Q: What does DFT-r2SCAN give for tetragonal YOF(101) (OF-terminated, with Y beneath, from the bulk band edges)?
A: The valence band maximum below the vacuum level is 6.4 eV.